When InGa2PAs2 in P3m1, No. 156 (+3% [11-20] uniaxial strain, lateral dimensions fixed) is calculated with PET-OMat-S (machine-learned potential) (remark: without LO-TO splitting), the maximum zone-center phonon frequency (no LO-TO splitting) is 305 cm^-1.